Computed values

single vanadium atom on the (111) face of copper
functional: RPBE
remark: the same calculation in r2SCAN+rVV10 missed its lab check on barriers
lowest hopping diffusion barrier: 0.026 eV

single vanadium atom on the (111) face of rhodium
functional: r2SCAN+rVV10
remark: this method missed its lab check on barriers; the slab's magnetism may be an artefact
lowest hopping diffusion barrier: 0.364 eV

individual Ge adatom on the (2×1) reconstruction of Si(100) with all dimer atoms singly Cl-terminated
functional: GGA-PBEsol
remark: the same calculation in r2SCAN+rVV10 missed its lab check on barriers; the adatom is metastable, as it's lower once it enters or rearranges the surface; it may sink or react before it hops
lowest hopping diffusion barrier: 1.371 eV

single indium atom on the (0001) face of zinc
functional: GGA-PBEsol
remark: the same calculation in r2SCAN+rVV10 missed its lab check on barriers
lowest hopping diffusion barrier: 0.012 eV

one Cu atom adsorbed on two Al monolayers grown pseudomorphically on Ru(0001)
functional: GGA-PBEsol
remark: not checked against measurements; the adatom is metastable, as it's lower once it enters or rearranges the surface; the added element's arrangement is assumed
lowest hopping diffusion barrier: 0.004 eV
activation energy for adatom exchange with a surface atom: 0.003 eV

isolated Ti adatom on strained Ir(111) (in-plane ε$_{xx}$ = ε$_{yy}$ = −1.5%)
functional: RPBE
remark: not checked against measurements
lowest hopping diffusion barrier: 0.365 eV

single platinum atom on the (100) face of nickel
functional: RPBE
remark: the same calculation in r2SCAN+rVV10 missed its lab check on barriers
lowest hopping diffusion barrier: 0.915 eV
activation energy for adatom exchange with a surface atom: 1.064 eV

lone tin adatom on monolayer WSe$_{2}$
functional: HSE06//r2SCAN+rVV10
remark: the same calculation in r2SCAN+rVV10 missed its lab check on barriers
lowest hopping diffusion barrier: 0.325 eV

a single Co adatom on Mo(110) with Mg in a quarter of its top layer
functional: GGA-PBEsol
remark: not checked against measurements; functionals disagree on its spin; the added element's arrangement is assumed
lowest hopping diffusion barrier: 1.333 eV

a single W adatom on Ag(100)
functional: RPBE
remark: the same calculation in r2SCAN+rVV10 missed its lab check on barriers
lowest hopping diffusion barrier: 0.606 eV
activation energy for adatom exchange with a surface atom: 0.291 eV

isolated Pt adatom on strained Au(111) (in-plane ε$_{xx}$ = ε$_{yy}$ = −1.5%)
functional: r2SCAN+rVV10
remark: not checked against measurements
lowest hopping diffusion barrier: 0.124 eV

a single Na adatom on bare anatase TiO2(101)
functional: HSE06//r2SCAN+rVV10
remark: the same calculation in r2SCAN+rVV10 missed its lab check on barriers; the program warned about an electronic state
lowest hopping diffusion barrier: 0.604 eV
ΔE$_{hop}$, second easiest direction: 1.030 eV

lone indium adatom on otherwise adsorbate-free β-Mo$_{2}$N(001)
functional: r2SCAN+rVV10
remark: this method missed its lab check on barriers; the slab's magnetism may be an artefact
lowest hopping diffusion barrier: 0.580 eV

a single C adatom on bare WC(0001), ending in W
functional: rev-vdW-DF2
remark: the same calculation in r2SCAN+rVV10 missed its lab check on barriers
lowest hopping diffusion barrier: 0.683 eV

single magnesium atom on the (110) face of niobium
functional: GGA-PBEsol
remark: the same calculation in r2SCAN+rVV10 missed its lab check on barriers
lowest hopping diffusion barrier: 0.094 eV

a single Pd adatom on monolayer MoSe2
functional: HSE06//r2SCAN+rVV10
remark: the same calculation in r2SCAN+rVV10 missed its lab check on barriers
lowest hopping diffusion barrier: 0.320 eV

atomic O on a single PtS$_{2}$ sheet (1T polytype, isolated adatom)
functional: GGA-PBEsol
remark: the same calculation in r2SCAN+rVV10 missed its lab check on barriers
lowest hopping diffusion barrier: 2.291 eV

single titanium atom on the (0001) face of rhenium
functional: RPBE
remark: the same calculation in r2SCAN+rVV10 missed its lab check on barriers
lowest hopping diffusion barrier: 0.194 eV

a single W adatom on Hf(0001)
functional: GGA-PBEsol
remark: the same calculation in r2SCAN+rVV10 missed its lab check on barriers; the search for paths was incomplete; a lower route may have been missed; functionals disagree on its spin
lowest hopping diffusion barrier: 0.282 eV

single iron atom on the (0001) face of titanium
functional: GGA-PBEsol
remark: the same calculation in r2SCAN+rVV10 missed its lab check on barriers; the program warned about an electronic state; functionals disagree on its spin
lowest hopping diffusion barrier: 0.298 eV

lone zirconium adatom on monolayer MoTe$_{2}$
functional: rev-vdW-DF2
remark: the same calculation in r2SCAN+rVV10 missed its lab check on barriers; a closer site of lower spin may have been missed
lowest hopping diffusion barrier: 0.470 eV